{"compound": "Sc3O (scandium oxide)", "space_group": "P63/mcm, no. 193", "system": "(0001) surface plane, terminated by 3 Sc, with O beneath", "method": "r²SCAN", "workfunction [eV]": 3.90}